TASK predicts that an O vacancy near the interface of HfSiO4 on Si(001) (4.0 Å into the amorphous HfSiO4 from interface 1, the upper (001) face of Si against HfSiO4, at a site bonded to 2 Hf + 1 Si) (remark: one site in one model; shallow levels aren't counted) has a thermodynamically stable charge state with the Fermi level at the Si valence band maximum of 1 e and a defect charge state with the Fermi level at the Si conduction band edge of 0.00 e.
HSE06 predicts that a missing O atom with added Cl near the SiO2/Si(001) interface (model 2) (0.8 Å into the Si from interface 1) (remark: one site in one model; shallow levels aren't counted; the passivant doesn't stay bonded at the defect) has a thermodynamically stable charge state with the Fermi level at the Si valence band maximum of 1 e and a defect charge state with the Fermi level at the Si conduction band edge of -1 e.
r²SCAN predicts that V_O near an interface of ZrO2/SiO2/Si(001) (2.7 Å into the amorphous SiO2 from interface 3, the second interface of SiO2 with ZrO2, at a site bonded to 1 Si + 1 Zr) (remark: one site in one model; shallow levels aren't counted; includes a wider rearrangement of the stack) has a thermodynamically stable charge state with the Fermi level at the Si valence band maximum of 2 e and a defect charge state with the Fermi level at the Si conduction band edge of 0.00 e.
HSE06 predicts that H-decorated Pt_Si near the (001) Si–Si4O5N2 interface (3.4 Å into the Si from interface 1) (remark: one site in one model; shallow levels aren't counted) has a thermodynamically stable charge state with the Fermi level at the Si valence band maximum of 1 e and a defect charge state with the Fermi level at the Si conduction band edge of -1 e.
TASK predicts that a near-interface V_Si decorated with H at the Si2N2O–Si(001) interface (3.5 Å into the Si from interface 1) (remark: one site in one model; shallow levels aren't counted; a broken-symmetry spin state) has a thermodynamically stable charge state with the Fermi level at the Si valence band maximum of 0.00 e and a defect charge state with the Fermi level at the Si conduction band edge of -2 e.
r²SCAN predicts that H interstitial close to the Si(001)/Si3N4 interface (0.4 Å into the amorphous Si3N4 from interface 1, bonded to 1 N at charge +1, bonded to 1 Si at charge -1) (remark: one site in one model; shallow levels aren't counted; its depth differs with its charge) has a thermodynamically stable charge state with the Fermi level at the Si valence band maximum of 1 e and a defect charge state with the Fermi level at the Si conduction band edge of -1 e.